Simulation summary

Experimentally, C (Fd-3m) has a shear modulus of 530.6 GPa (diamond, 300 K), a Young's modulus of 1200 GPa (diamond, natural diamond), a C11 of 1040 GPa (diamond), a C12 of 125 GPa (diamond, single crystal, 298 K, adiabatic), a C44 of 575.8 GPa (diamond, single crystal, 298 K) and a Poisson's ratio of 0.0704 (cubic, 298 K, quasi-isotropic). At the DFT (PBEsol) level, cubic diamond (carbon) shows a G_VRH of 529.5 GPa, a VRH-averaged elastic modulus E of 1144 GPa, an elastic constant C11 of 1076 GPa, an elastic constant C12 of 143.5 GPa, an elastic constant C44 of 576.6 GPa and a Poisson's ratio (Voigt–Reuss–Hill average) of 0.080.
At the PBE0@PBE level, InGaS2 [R3m] shows a theoretical bandgap energy of 2.25 eV.
At the DFT (PBEsol) level, tetragonal NiIn2 [I4/mcm] shows an E_f of -0.15 eV per atom.
At the DFT (PBE) level, P at the O position (P(O)) (next to 3 Mg and 1 Zn) in rhombohedral MgZnO2 [R3m] (biaxial ε_∥ = +3% in (0001) ({111} in cubic indices), 1/14 substitution) shows a M_tot per cell of 1 μ_B and a maximum site-projected spin moment of 0.302 μ_B.